crystal; space group; system; theory; remark; result
Li2NbF6; P-31m; neutral Li vacancy, Li-rich; r2SCAN meta-GGA; -; unrelaxed E_form 3.30 eV
cadmium selenide; P63mc; Cd vacancy, 2b site (1/3, 2/3, 0.25); r²SCAN+rVV10 with HSE06 band edges; further charges may be stable; "N_unpaired (q = +2) 0.00; N_unpaired (q = -1) 1; N_unpaired (q = -2) 0.00"
CuHgSeBr; Pmma; Cu vacancy; HSE06 hybrid DFT; further charges may be stable; "(0/1-) CTL above the VBM 0.11 eV; (0/1-) CTL below the CBM 1.71 eV"
barium tetragermanate; P321; O vacancy, Wyckoff site 6g, x = 0.25, y = 0.51, z = 0.33; r²SCAN with HSE06 band edges; further charges may be stable; emission FWHM at 300 K for electron capture in charge state +1 0.77 eV